Within r²SCAN+rVV10, Rb4Ag2SbAs (Amm2, orthorhombic) is found to have a B0 of 20 GPa.
La2RhZn (P21/m, monoclinic) was studied in r2SCAN, where its B0 equals 54 GPa.
Within r2SCAN, Mn2Pd3Au4 (C2/m, monoclinic) is found to have a B0 of 152 GPa.
Within r2SCAN, Sc4Mg5In (C2/m, monoclinic) is found to have a B0 of 53 GPa.